{"formula": "non-crystalline Ga-Zn oxide of metal composition Ga:Zn = 2:1", "case": "H atom (neighbours Zn at 1.75 Å (which has 3 O), Ga at 1.88 Å (4 O); nearest O at 2.55 and 2.59 Å; H at 1.77 Å) with the most spin in its sphere at an O vacancy holding two H (charge +1; as two H on metals; the missing O was bonded to 2 Ga and 1 Zn; nearest metals Zn at 1.8 Å, Ga at 1.9 Å, Ga at 2.2 Å, Ga at 3.0 Å and Ga at 3.3 Å)", "xc": "HSE06 on r²SCAN geometries", "remark": "a learned potential made the glass; the structure isn't a minimum in HSE06; this form is never the stable one in HSE06", "s-orbital spin population in the atom's PAW sphere [electrons]": 0.195}
{"formula": "amorphous In-Ga oxide (In:Ga = 1:1)", "case": "In atom (neighbours O at 2.08, 2.10, 2.20, 2.21, 2.24 and 2.35 Å; nearest metal In at 3.15 Å; 4.95 Å from the defect) at an O vacancy (charge +1; the missing O was bonded to 3 Ga; nearest metals Ga at 1.9 Å, Ga at 2.2 Å, Ga at 2.2 Å, Ga at 3.3 Å and In at 3.3 Å)", "xc": "LAK on r²SCAN geometries", "remark": "a learned potential made the glass; it may ionize in a larger cell; this form is never the stable one in HSE06", "s-orbital spin population in the atom's PAW sphere [electrons]": 0.004, "p spin population ρp inside the atom's PAW sphere [electrons]": 0.003, "local d spin magnetization in the PAW sphere [electrons]": 0.001}
{"formula": "amorphous form of InGaZnO₄", "case": "Ga atom (neighbours O at 1.78, 1.85 and 1.87 Å; nearest metal Zn at 2.81 Å; 1.7 Å from the defect) with the most spin in its sphere at an O vacancy (charge +1; the missing O was bonded to 2 In, 1 Ga and 1 Zn; nearest metals Ga at 1.7 Å, In at 2.4 Å, Zn at 2.6 Å, In at 2.8 Å and Zn at 3.2 Å)", "xc": "HSE06 on r²SCAN geometries", "remark": "a learned potential made the glass; this form is never the stable one in HSE06", "s-orbital spin population in the atom's PAW sphere [electrons]": 0.086, "p spin population ρp inside the atom's PAW sphere [electrons]": 0.097, "local d spin magnetization in the PAW sphere [electrons]": 0.010}
{"formula": "amorphous indium gallium zinc oxide with an atomic ratio of In:Ga:Zn = 1:1:2", "case": "In atom (neighbours O at 2.08, 2.12, 2.12, 2.14 and 2.57 Å; nearest metal Zn at 3.08 Å; 4.21 Å from the defect) at an O vacancy (charge +1; the missing O was bonded to 1 In, 1 Ga and 2 Zn; nearest metals Zn at 1.7 Å, Zn at 2.0 Å, In at 2.3 Å, Ga at 2.9 Å and Ga at 3.7 Å)", "xc": "LAK on r²SCAN geometries", "remark": "a learned potential made the glass; this form is never the stable one in HSE06", "s-orbital spin population in the atom's PAW sphere [electrons]": 0.002, "p spin population ρp inside the atom's PAW sphere [electrons]": 0.001, "local d spin magnetization in the PAW sphere [electrons]": 0.000}
{"formula": "amorphous In-Ga-Zn oxide (In:Ga:Zn = 1:1:4)", "case": "Zn atom (neighbours O at 1.96, 1.97, 1.97 and 1.98 Å; H at 2.09 Å; nearest metal Zn at 2.96 Å; 2.09 Å from the defect) at interstitial H (charge 0; as H on metal; nearest metals Zn at 1.8 Å, Zn at 2.1 Å, Ga at 2.4 Å, Zn at 2.4 Å and Zn at 2.9 Å)", "xc": "r2SCAN", "remark": "a learned potential made the glass; this form is never the stable one in HSE06", "s-orbital spin population in the atom's PAW sphere [electrons]": -0.004, "p spin population ρp inside the atom's PAW sphere [electrons]": -0.003, "local d spin magnetization in the PAW sphere [electrons]": 0.018}
{"formula": "non-crystalline In-Ga oxide of metal composition In:Ga = 1:5", "case": "Ga atom (neighbours O at 1.91, 1.92, 1.95, 2.02 and 2.06 Å; nearest metal Ga at 2.96 Å; 5.12 Å from the defect) at an O vacancy (charge +1; the missing O was bonded to 4 Ga; nearest metals Ga at 1.9 Å, Ga at 2.2 Å, Ga at 2.3 Å, Ga at 2.4 Å and Ga at 3.5 Å)", "xc": "r2SCAN", "remark": "a learned potential made the glass; it may ionize in a larger cell; this form is never the stable one in HSE06", "s-orbital spin population in the atom's PAW sphere [electrons]": 0.007, "p spin population ρp inside the atom's PAW sphere [electrons]": 0.003, "local d spin magnetization in the PAW sphere [electrons]": 0.000}
{"formula": "non-crystalline Ga-Zn oxide of metal composition Ga:Zn = 5:1", "case": "H atom (neighbours Ga at 1.59 Å (which has 3 O), Ga at 1.86 Å (3 O); nearest O at 2.35 and 2.47 Å) at an O vacancy holding one H (charge 0; as H on metal; the missing O was bonded to 3 Ga; nearest metals Ga at 1.8 Å, Ga at 1.9 Å, Ga at 2.3 Å, Ga at 2.9 Å and Ga at 3.3 Å)", "xc": "HSE06 on r²SCAN geometries", "remark": "a learned potential made the glass; this form is never the stable one in HSE06", "s-orbital spin population in the atom's PAW sphere [electrons]": 0.000}
{"formula": "non-crystalline Ga-Zn oxide of metal composition Ga:Zn = 1:2", "case": "Ga atom (neighbours O at 1.86, 1.86, 1.87 and 1.89 Å; nearest metal Zn at 3.01 Å; 2.33 Å from the defect) at an O vacancy (charge +1; the missing O was bonded to 2 Ga and 1 Zn; nearest metals Zn at 1.8 Å, Ga at 1.9 Å, Ga at 2.3 Å, Zn at 2.8 Å and Ga at 3.4 Å)", "xc": "r2SCAN", "remark": "a learned potential made the glass; it may ionize in a larger cell; this form is never the stable one in HSE06", "s-orbital spin population in the atom's PAW sphere [electrons]": 0.004, "p spin population ρp inside the atom's PAW sphere [electrons]": 0.001, "local d spin magnetization in the PAW sphere [electrons]": 0.001}